Calculated properties

hexagonal ZnTi4N3 (zinc titanium nitride) [P63/mmc, hexagonal] by r²SCAN -> density 5.53 g/cm³, formation energy with respect to competing phases 26 meV/atom, E_coh per atom 5.87 eV atom⁻¹, N(EF) 0.53 per eV per atom
monoclinic NaCa6LaCd7As6Se6 [Pm, monoclinic] by r²SCAN+rVV10 -> V/N 25.4 Å³/atom